Relaxed structures from a DFT study of Al at the Σ3 (111)[1-10] symmetric tilt grain boundary in bcc W

They can include metastable forms and reference structures, such as a clean host or a free molecule. Learned potentials proposed many of the starting structures, and made any amorphous part.

A bicrystal and its third vector (AlW119), relaxed in r2SCAN:
120
Lattice="8.9633 0 -0.0005 4.4816 7.7624 -0.0001 -0.0015 0.0005 28.133" pbc="T T T"
W 2.241 3.875 -0.002
W 6.723 3.878 -0.001
W 4.485 7.761 -0.002
W 8.961 7.761 -0.002
W 4.482 2.585 1.246
W 8.963 2.585 1.246
W 6.722 6.466 1.246
W 11.204 6.467 1.245
W 2.241 1.291 2.006
W 6.723 1.291 2
W 4.481 5.173 2.001
W 8.964 5.173 2.001
W 2.241 3.881 2.9
W 6.723 3.879 2.906
W 4.48 7.759 2.9
W 8.965 7.759 2.9
W 4.484 2.586 3.863
W 8.961 2.586 3.863
W 6.723 6.464 3.863
W 11.204 6.467 3.866
W 2.241 1.292 4.748
W 6.723 1.291 4.75
W 4.481 5.173 4.75
W 8.964 5.173 4.75
W 0.003 0 5.66
W 4.479 0 5.66
W 2.241 3.876 5.66
W 6.723 3.879 5.663
W 4.484 2.587 6.591
W 8.961 2.587 6.592
W 6.722 6.464 6.591
W 11.204 6.467 6.592
W 2.241 1.292 7.488
W 6.723 1.287 7.497
W 4.478 5.176 7.497
W 8.967 5.176 7.497
W 2.241 3.883 8.424
W 6.722 3.88 8.431
W 4.479 7.759 8.424
W 8.966 7.759 8.424
W 4.486 2.588 9.334
W 8.959 2.588 9.334
W 6.722 6.462 9.334
W 11.204 6.467 9.365
W 2.241 1.292 10.164
W 6.722 1.277 10.22
W 4.468 5.181 10.22
W 8.977 5.181 10.22
W 0.027 0.014 11.217
W 4.455 0.014 11.217
W 2.241 3.849 11.217
W 6.722 3.88 11.16
W 4.504 2.599 12.074
W 8.941 2.599 12.074
W 6.722 6.441 12.074
W 11.204 6.467 12.118
Al 2.241 1.292 12.706
W 6.722 1.312 12.835
W 4.499 5.163 12.835
W 8.946 5.164 12.835
W 2.239 3.877 14.096
W 6.721 3.879 14.056
W 4.482 7.762 14.096
W 8.96 7.762 14.096
W 2.238 1.291 15.176
W 6.719 1.28 15.31
W 4.469 5.178 15.31
W 8.97 5.178 15.31
W 4.477 2.584 16.032
W 8.962 2.584 16.032
W 6.72 6.469 16.032
W 11.201 6.466 16.07
W 0.004 0.001 16.949
W 4.472 0.001 16.949
W 2.238 3.871 16.949
W 6.719 3.879 16.96
W 2.238 1.291 17.883
W 6.72 1.293 17.915
W 4.481 5.171 17.915
W 8.958 5.171 17.915
W 4.474 2.582 18.798
W 8.965 2.582 18.798
W 6.72 6.472 18.798
W 11.201 6.466 18.802
W 2.238 3.875 19.702
W 6.72 3.878 19.707
W 4.482 7.762 19.702
W 8.957 7.762 19.702
W 2.238 1.291 20.631
W 6.72 1.291 20.641
W 4.479 5.172 20.641
W 8.96 5.172 20.641
W 4.478 2.584 21.539
W 8.961 2.584 21.539
W 6.72 6.466 21.539
W 11.201 6.466 21.543
W 2.238 3.877 22.475
W 6.72 3.878 22.474
W 4.48 7.76 22.475
W 8.959 7.76 22.475
W 2.238 1.291 23.381
W 6.72 1.291 23.382
W 4.479 5.172 23.382
W 8.96 5.172 23.382
W 4.479 2.584 24.271
W 8.961 2.584 24.271
W 6.72 6.466 24.271
W 11.201 6.465 24.273
W 2.238 3.879 25.231
W 6.72 3.878 25.229
W 4.478 7.759 25.231
W 8.961 7.759 25.231
W 2.238 1.291 26.129
W 6.72 1.291 26.134
W 4.479 5.171 26.134
W 8.96 5.171 26.134
W 4.478 2.584 26.89
W 8.961 2.584 26.89
W 6.72 6.466 26.89
W 11.201 6.465 26.891
